DFT results

2H-aluminium nitride, Ir_{Al} defect, charge -1, spin 3/2, about C3v symmetry, nucleus: Al with 4 N at 1.85 to 1.90 Å, 3.2 Å from the atom with the most spin, mean of 3 alike by DD-PBE0 on HSE06 geometries => ²⁷Al quadrupolar coupling constant -2.91 MHz, N↑ − N↓ in the atom's Voronoi cell 0.011 electrons
α-aluminum(III) oxide in R-3c, Ga_{Al}–Cl_{O} pair, charge 0, spin 1/2, about C1 symmetry, nucleus: Al with 5 O at 1.78 to 2.00 Å and 1 Cl at 2.13 Å, 4.18 Å from the atom with the most spin by DD-PBE0 on HSE06 geometries (remark: this charge is never the stable one) => ²⁷Al quadrupolar coupling constant -4.72 MHz, N↑ − N↓ in the atom's Voronoi cell 0.005 electrons
β-trisilicon tetranitride, Hf_{Si}–Al_{Si} pair, charge 0, spin 1/2, about Cs symmetry, nucleus: Al with 4 N at 1.79 to 1.86 Å, part of the defect, 1.86 Å from the atom with the most spin by DD-PBE0 on HSE06 geometries => ²⁷Al quadrupolar coupling constant -9.11 MHz, N↑ − N↓ in the atom's Voronoi cell -0.002 electrons